First-principles data

Y2(CO3)2(SO4) (C2/c) by DFT-r2SCAN → formation energy -2.4 eV/atom
InAuLiNa (F$\bar{4}$3m, No. 216) by DFT-r2SCAN → width of the clear window above the lowest plasmon 0.00 eV, width of the hyperbolic range of photon energy 0.00 eV, chroma C* 56, lightness L* 89, redness a* -9, yellowness b* 56
TlSeH (I4/m, No. 87) by DFT-r2SCAN → density 6.76 g/cm³, energy above competing phases 21 meV/atom, cohesive energy 2.55 eV/atom
Sc$_3$SbO$_7$ (R$\bar{3}$c, No. 167) by DFT-r2SCAN → volume 12 Å³/atom
ilmenite cadmium metastannate (R$\bar{3}$, No. 148) by r2SCAN+rVV10 → formation energy -1.7 eV/atom
Rh$_5$Y (P6/mmm, No. 191) by DFT-PBEsol → density 10.22 g/cm³, states at Fermi level 1.26 per eV per atom
LiMgIn2 (I4/mmm) by DFT-PBEsol → density 5.15 g/cm³, states at Fermi level 0.33 per eV per atom
CuBi$_5$S$_8$ (C2/m, No. 12) by DFT-HSE06 → theoretical least direct gap 0.49 eV, theoretical band gap with spin-orbit coupling 0.19 eV
Al$_3$MgBa$_2$ (R$\bar{3}$m, No. 166) by DFT-r2SCAN → width of the hyperbolic range of photon energy 0.00 eV, chroma C* 4, lightness L* 81, redness a* -2, yellowness b* 3, least plasma energy over polarisations 3.87 eV
GaPtSr (Pnma, No. 62) by DFT-r2SCAN → share of sunlight that a flat surface absorbs 43 %, plasmonic quality −ε1/ε2 at 633 nm 0.00, reflectance at 633 nm 47 %, share of daylight that a film 10 nm thick passes 31 %
NiPdBe2 (P4/mmm) by DFT-r2SCAN → formation energy -0.5 eV/atom
RuHfSi (P$\bar{6}$2m, No. 189) by r2SCAN+rVV10 → formation energy -1.0 eV/atom